Simulation summary

PET-OMAD-S (machine-learned potential) gives ordered PbS0.5Se0.5 (space group Pmm2) an atomic volume of 27 Å3/atom.